{"formula": "Hf4IrZn3", "sg": "No. 47", "xc": "OFR2", "density of states within about 0.2 eV of the Fermi energy [states/eV per atom]": 0.501}
{"formula": "RbSeO2F", "sg": "P21/m", "case": "-1.6% biaxial strain in the (001) plane", "xc": "GGA-PBEsol", "elastic strain energy [meV per atom]": 2.138, "mean in-plane stress σ∥ (positive = tensile) [GPa]": -0.864}